Simulation summary

formula	space group	case	method	remark	CBM depth below vacuum [eV]
HfSe2	P63/mmc	sheet, 2 layers	DFT-LDA	-	5.8
Sb2Se2Te	-	Te-site As (As_Te) in a sheet, site fraction 1/7	hybrid DFT (HSE06)	doubtful: the k-points may have missed a band edge, or a crossing of bands	5.8